Computed values

HSE06 gives double perovskite Sr2AlTaO6 (space group Fm-3m) a net magnetic moment of 0.00 μB per atom.

r²SCAN predicts that a (152)-oriented V5C2 surface (space group #12) has a work function of 4.05 eV.